Q: What does r2SCAN+rVV10 give for the 180° domain wall on (11-20) in wurtzite Al0.083Ga0.917N (the armchair inversion boundary, one random arrangement of 240 sites)?
A: The mean bond length of Al (inside a domain) is 1.892 Å, the mean bond length of Ga (inside a domain) is 1.944 Å, the mean bond length of Al (at the wall) is 1.885 Å and the mean bond length of Ga (at the wall) is 1.938 Å.

Q: What does r2SCAN+rVV10 give for the 180° domain wall parallel to (112̄0) in Al₀.₉₁₇Mg₀.₀₄₂Zr₀.₀₄₂N (wurtzite, P6_3mc) (armchair IDB, one randomly generated alloy supercell, N = 240 sites)?
A: The mean bond length of Al (inside a domain) is 1.895 Å, the mean bond length of Mg (inside a domain) is 2.036 Å, the mean bond length of Zr (inside a domain) is 2.050 Å, the mean bond length of Al (at the wall) is 1.888 Å, the mean bond length of Mg (at the wall) is 2.030 Å and the mean bond length of Zr (at the wall) is 2.052 Å.

Q: What does r2SCAN+rVV10 give for TiO₂ in the rutile structure with Al on 2 of the Ti sites and 1 O site left vacant in 16 formula units (IrO₂-clamped (110) epitaxial film, most stable arrangement identified, space group Cm) (remark: not checked against measurements; the rutile cell can't hold a distortion that may lower it; for one orientation of the dopants)?
A: The mean bond length of Al is 1.923 Å, the shortest bond of Al is 1.869 Å, the effective coordination number of Al is 5.9, the largest displacement of Al from its ideal site is 0.08 Å, the mean bond length of Ti is 1.930 Å and the shortest bond of Ti is 1.751 Å.

Q: What does r2SCAN+rVV10 give for the 180° domain wall parallel to (112̄0) in Al₀.₇₅₀Sc₀.₁₂₅Y₀.₁₂₅N (wurtzite, P6_3mc) (armchair IDB, one randomly generated alloy supercell, N = 240 sites)?
A: The mean bond length of Al (inside a domain) is 1.916 Å, the mean bond length of Sc (inside a domain) is 2.079 Å, the mean bond length of Y (inside a domain) is 2.208 Å, the mean bond length of Al (at the wall) is 1.910 Å, the mean bond length of Sc (at the wall) is 2.065 Å and the mean bond length of Y (at the wall) is 2.232 Å.

Task: estimate the r2SCAN+rVV10 result for the 180° domain wall parallel to (101̄0) in AlN (wurtzite, P6_3mc) (zigzag-type domain wall, IDB* configuration, strained biaxially by -3% transverse to the polar axis).
Answer: mean bond length of Al (inside a domain) 1.861 Å, mean bond length of Al (at the wall) 1.851 Å and mean bond length of Al (at the moving wall's transition state) 1.843 Å

Task: estimate the r2SCAN+rVV10 result for the 180° domain wall parallel to (112̄0) in Al₀.₈₃₃Sc₀.₀₈₃Ga₀.₀₈₃N (wurtzite, P6_3mc) (armchair IDB, one randomly generated alloy supercell, N = 240 sites).
Answer: mean bond length of Al (inside a domain) 1.895 Å, mean bond length of Sc (inside a domain) 2.055 Å, mean bond length of Ga (inside a domain) 1.945 Å, mean bond length of Al (at the wall) 1.889 Å, mean bond length of Sc (at the wall) 2.050 Å and mean bond length of Ga (at the wall) 1.937 Å

Task: estimate the r2SCAN+rVV10 result for the 180° domain wall on (10-10) in wurtzite Al0.583Sc0.417N (the zigzag inversion boundary IDB*, one random arrangement of 216 sites).
Answer: mean bond length of Al (inside a domain) 1.914 Å, mean bond length of Sc (inside a domain) 2.096 Å, mean bond length of Al (at the wall) 1.910 Å and mean bond length of Sc (at the wall) 2.096 Å

Q: What does r2SCAN+rVV10 give for the 180° domain wall parallel to (112̄0) in Al₀.₈₃₃Yb₀.₁₆₇N (wurtzite, P6_3mc) (armchair IDB, one randomly generated alloy supercell, N = 240 sites)?
A: The mean bond length of Al (inside a domain) is 1.909 Å, the mean bond length of Yb (inside a domain) is 2.172 Å, the mean bond length of Al (at the wall) is 1.903 Å and the mean bond length of Yb (at the wall) is 2.178 Å.

Task: estimate the r2SCAN+rVV10 result for the 180° domain wall on (21-30) in wurtzite AlP (an IDB* with a kink every 2½ cells, whose step moves those kinks, at -3% biaxial strain across the polar axis).
Answer: mean bond length of Al (inside a domain) 2.334 Å, mean bond length of Al (at the wall) 2.324 Å and mean bond length of Al (at the moving wall's transition state) 2.319 Å

Task: estimate the r2SCAN+rVV10 result for the 180° domain wall parallel to (101̄0) in Al₀.₇₅₀In₀.₂₅₀N (wurtzite, P6_3mc) (zigzag inversion domain boundary (IDB*), single random configuration of 216 sites).
Answer: mean bond length of Al (inside a domain) 1.906 Å, mean bond length of In (inside a domain) 2.122 Å, mean bond length of Al (at the wall) 1.898 Å and mean bond length of In (at the wall) 2.127 Å

Q: What does r2SCAN+rVV10 give for the 180° domain wall on (11-20) in wurtzite Al0.917Ga0.083N (the armchair inversion boundary, one random arrangement of 240 sites)?
A: The mean bond length of Al (inside a domain) is 1.890 Å, the mean bond length of Ga (inside a domain) is 1.941 Å, the mean bond length of Al (at the wall) is 1.883 Å and the mean bond length of Ga (at the wall) is 1.935 Å.

Q: What does r2SCAN+rVV10 give for brookite TiO2 with 2 Al for Ti and 1 O vacancy in 8 formula units (lowest arrangement found, stress-free, space group P1) (remark: not checked against measurements; a lower form of the brookite cell exists; the brookite cell's phonons weren't tested)?
A: The mean bond length of Al is 1.871 Å, the effective coordination number of Al is 5.5, the mean bond length of Ti is 1.911 Å and the effective coordination number of Ti is 5.1.

Task: estimate the r2SCAN+rVV10 result for a (001) superlattice of perovskite SrTiO3 and LaAlO3 (3 and 1 cation planes in turn, stress-free, space group P4bm) (remark: not checked against measurements).
Answer: mean bond length of Al 1.919 Å, shortest bond of Al 1.883 Å, effective coordination number of Al 6, largest displacement of Al from its ideal site 0.00 Å and largest displacement of O from its ideal site 0.35 Å

Q: What does r2SCAN+rVV10 give for the 180° domain wall on (21-30) in wurtzite Al0.546Sc0.454N (an IDB* with a kink every 2½ cells, whose step moves those kinks, one random arrangement of 216 sites)?
A: The mean bond length of Al (inside a domain) is 1.920 Å, the mean bond length of Sc (inside a domain) is 2.094 Å, the mean bond length of Al (at the wall) is 1.923 Å and the mean bond length of Sc (at the wall) is 2.088 Å.

Task: estimate the r2SCAN+rVV10 result for the 180° domain wall on (21-30) in wurtzite Al0.870Sc0.130N (an IDB* with a kink every 2½ cells, whose step moves those kinks, one random arrangement of 216 sites).
Answer: mean bond length of Al (inside a domain) 1.898 Å, mean bond length of Sc (inside a domain) 2.056 Å, mean bond length of Al (at the wall) 1.894 Å and mean bond length of Sc (at the wall) 2.053 Å

Task: estimate the r2SCAN+rVV10 result for TiO₂ in the rutile structure with Al on 2 of the Ti sites and 1 O site left vacant in 16 formula units ((101) film strained to lattice-match SnO₂, minimum-energy configuration among those sampled, P1 space group) (remark: not checked against measurements; the rutile cell can't hold a distortion that may lower it; for one orientation of the dopants).
Answer: mean bond length of Al 1.926 Å, shortest bond of Al 1.849 Å, effective coordination number of Al 5.8, largest displacement of Al from its ideal site 0.11 Å, mean bond length of Ti 1.935 Å and shortest bond of Ti 1.725 Å